DFT results

KCuMnSe2S (Cmcm, orthorhombic) | r2SCAN | principal EFG component V_zz at the Se site -12.7 ×10²¹ V/m² | Se quadrupolar asymmetry parameter η_Q 0.35 | principal EFG component V_zz at the S site 7.86 ×10²¹ V/m² | S quadrupolar asymmetry parameter η_Q 0.74 | unsigned quadrupole coupling constant (QCC) of S 13.2 MHz | highest ν_NQR(S) 7.17 MHz